crystal & symmetry & system & functional & formation energy [eV] \\
\hline
Zr$_{24}$GeO$_{47}$ & P1 & neutral O-site vacancy, oxygen chemical potential at its upper limit & r2SCAN & 4.20 \\